First-principles data

crystal & space group & method & V/N [Å³ per atom] \\
\hline
NbNi2Be3 & P6/mmm & r2SCAN & 10.7 \\
Li$_2$MnBeP$_2$ (lithium manganese beryllium phosphide) & P4/nmm, tetragonal & r2SCAN+rVV10 & 14.7 \\